Crystal, Symmetry, Functional, Cell volume per atom [Å³ per atom]
copper beryllium oxide Cu3BeO4, P42/mmc, r2SCAN+U, 10
Mn2CrSbS6, C2/c, r2SCAN+rVV10, 20